Simulation summary

HoRh2Ge2 (space group I4/mmm), (103) surface, ending in Rh over Ge; r2SCAN meta-GGA; vacuum work function 4.4 eV
LaAl4 (space group I4/mmm), (101)-oriented surface, Al-terminated, with Al and Al beneath; r2SCAN meta-GGA; vacuum work function 4.4 eV
NdRh2P2 (space group P4/nmm), (101)-oriented surface, terminated by a half layer of Nd, with RhP beneath; r2SCAN meta-GGA; vacuum work function 3.0 eV
β-Ti3Au (space group Pm-3n), (100) surface, ending in Ti2Au over Ti; r2SCAN meta-GGA; vacuum work function 4.3 eV
SrAu2InAl (space group P4/nmm), (001)-oriented surface, terminated by a half layer of Au, with Sr beneath; r2SCAN meta-GGA; vacuum work function 3.2 eV
Y2Co2In (space group Cmmm), (010)-oriented surface, Y-terminated, with Co beneath; r2SCAN meta-GGA; vacuum work function 3.0 eV
Ni2Si (space group P-62m), (11-20) surface, ending in Ni over 2 Ni; r2SCAN meta-GGA; vacuum work function 4.8 eV [observed: Ni2Si (Pnma): work function = 4.94 eV]
Dy5Tl3 (space group P63/mcm), (10-10)-oriented surface, Tl-terminated, with Dy beneath; r2SCAN meta-GGA; vacuum work function 4.2 eV
TaFe2 (space group P63/mmc), (10-11)-oriented surface, terminated by a half layer of Ta, with TaFe beneath; r2SCAN meta-GGA; vacuum work function 4.1 eV
Fe4AgAl5 (space group P4/mmm), (001)-oriented surface, Ag-terminated, with Al beneath; r2SCAN meta-GGA; vacuum work function 4.5 eV
Ba2PdPtIn4 (space group Amm2), (001) surface, ending in half a plane of Ba over Ba, 2 In and Pt; r2SCAN meta-GGA; vacuum work function 1.9 eV
ZrRh (space group Cmcm), (001)-oriented surface, ZrRh-terminated, with ZrRh beneath; r2SCAN meta-GGA; vacuum work function 4.0 eV